Simulation summary

Within r²SCAN+D3(BJ), HfSnSe2Te2 (Cm) (on the lattice of HfTiSe2Te2) is found to have a density of states within about 0.2 eV of the Fermi energy of 0.208 states/eV per atom, a polycrystalline shear modulus in the Voigt-Reuss-Hill approximation of 21.38 GPa, an isotropic Young's modulus in the Voigt–Reuss–Hill (VRH) scheme of 55.60 GPa and a Poisson's ratio νH in the Hill approximation of 0.300.